reaction Hf(MeCp)* → Hf* + (MeCp)* on Hf/N-terminated HfN(100); r²SCAN+rVV10//rev-vdW-DF2 (remark: this method puts whole depositions too far uphill); reaction energy (each species adsorbed separately): 1.17 eV
H-covered Si(001)-(2×1) with rebonded SB step edges, apart from the reacting sites, reaction PH2C(CH3)3(g) → PH2* + C(CH3)3* (dissociative adsorption) at two neighbouring rebonded atoms at a step's foot (bare Si and bare Si), 4.73 nm² simulation cell; r²SCAN+rVV10; length of the new P-Si bond in the product: 2.29 Å; length of the new C-Si bond in the product: 1.93 Å
Cl on O's site in amorphous In-Zn oxide (In:Zn = 1:1), at an O site originally bonded to In at 2.08 Å, In at 2.12 Å, In at 2.15 Å, Fermi level at the conduction band minimum, against ½Cl2 and ½O2; hybrid DFT (HSE06) (remark: a learned potential made the glass; not checked against measurements; one site in one model; may include the glass's own relaxation; includes a lasting rearrangement of the glass); formation energy (charge +1): 1.01 eV
amorphous oxide with a metal composition of In:Ga:Zn = 4:1:1, In atom (bonded to 5 O; 3.44 Å from the defect) at interstitial H (charge +1; as a hydroxyl; nearest metals In at 2.5 Å, In at 2.5 Å, In at 2.8 Å, In at 3.0 Å and In at 3.3 Å); LAK on r²SCAN geometries (remark: such values missed their lab check, which had only other elements; a learned potential made the glass); quadrupole coupling C_Q of ¹¹⁵In: 238 MHz
outward diffusion of F at the Al-terminated NiAl(100) surface, 1.5 F atoms/nm², from its most stable site 2.15 to 4.3 Å deep to that up to 2.15 Å deep; RPBE + harmonic transition-state theory on rescaled rev-vdW-DF2 geometries and vibrations (remark: not checked against measurements); log10 of the rate constant in s⁻¹ (200 °C): 11.7; log10 of the rate constant in s⁻¹ (300 °C): 11.9; log10 of the rate constant in s⁻¹ (400 °C): 12.1
α-Al2O3 (R-3c, #167), yttrium–hafnium defect pair (Y_Al–Hf_Al), charge 0, spin 1/2, about C3 symmetry, nucleus: Al with 6 O at 1.84 to 2.01 Å, 3.53 Å from the atom with the most spin, mean of 3 alike; PBEsol on HSE06 geometries (remark: the isotropic part lacks core polarization); isotropic ²⁷Al hyperfine coupling a: 2.22 MHz; axial ²⁷Al hyperfine coupling b (A∥ = a + 2b): 0.48 MHz
hexagonal La2O3, germanium–aluminum defect pair (Ge_La–Al_La), charge state -3; DFT (r2SCAN) (remark: such values missed their lab check, which had only other elements); initial-state La 3d binding-energy shift from the perfect crystal (one atom 2.6 Å from the defect's centre): 0.07 eV; initial-state La 3d binding-energy shift from the perfect crystal (one atom 2.8 Å from the defect's centre): 0.09 eV; initial-state La 3d binding-energy shift from the perfect crystal (one atom 3.0 Å from the defect's centre): -0.20 eV; initial-state La 3d binding-energy shift from the perfect crystal (one atom 4.4 Å from the defect's centre): -0.41 eV; initial-state La 3d binding-energy shift from the perfect crystal (one atom 4.7 Å from the defect's centre): -0.04 eV; initial-state La 3d binding-energy shift from the perfect crystal (one atom 4.8 Å from the defect's centre): -0.26 eV
zinc-blende GaAs, vacancy–selenium defect pair (Vac_Ga–Se_As), charge -1, spin 1/2, about Cs symmetry, nucleus: As with 4 Ga at 2.45 to 2.49 Å, 4.17 Å from the atom with the most spin, mean of 2 alike; r²SCAN on HSE06 geometries (remark: probably depends on the cell's size); quadrupole coupling eQVzz/h of ⁷⁵As: 14.5 MHz; net spin on the atom (in its Voronoi cell): 0.041 electrons
interstitial O atom in the vicinity of the a-ZrO2/a-Al2O3 interface, 5.3 Å from interface 1 in a-ZrO2, bonded to 3 Zr for q = +2 and to 3 Zr for q = -2; HISS (remark: one site in one model; its depth differs with its charge; the same calculation in HSE06 missed its lab check); effective correlation energy U (charge 0): 2.45 eV
the gas-phase protolysis Rh(EtCp)(cod) + N2H4 → Rh(NH2NH)(cod) + EtCpH, EtCpH: 1-ethylcyclopentadiene, cod: 1,5-cyclooctadiene; ωB97X-D3(BJ); activation entropy at 298 K and 1 bar (from separated reactants, singlet path): -173.5 J/(mol K); zero-point contribution to the activation enthalpy (from separated reactants, singlet path): -7.7 kJ/mol
the transition state of the gas-phase silylation Ni(CH2CHCH2)Cp + SiHCl3 → Ni(SiCl3)Cp + CH3CHCH2, singlet path; ωB97X-D3(BJ); magnitude of the imaginary frequency: 748 cm-1; Ni-H distance (additional bond between the two reactants): 1.42 Å; Ni-H Mayer bond order (additional bond between the two reactants): 0.63; C-Si distance (additional bond between the two reactants): 2.93 Å; C-Si Mayer bond order (additional bond between the two reactants): 0.15; total Hirshfeld charge on the first reactant's atoms: 0.10 e
a-In2O3, In atom (bonded to 6 O; 2.78 Å from the defect) at an O vacancy (charge +2; the missing O was bonded to 4 In; nearest metals In at 2.2 Å, In at 2.6 Å, In at 2.7 Å, In at 2.8 Å and In at 3.6 Å); DFT (r2SCAN) (remark: not checked against measurements; a learned potential made the glass; includes a lasting rearrangement of the glass; without the cell's charged background, about 0.2 eV higher per unit of positive charge; with the core hole its sign may differ); initial-state In 1s binding-energy shift (relative to its element's mean in the defect-free film): 0.26 eV; initial-state In 1s binding-energy shift (relative to the same atom without the defect): 0.08 eV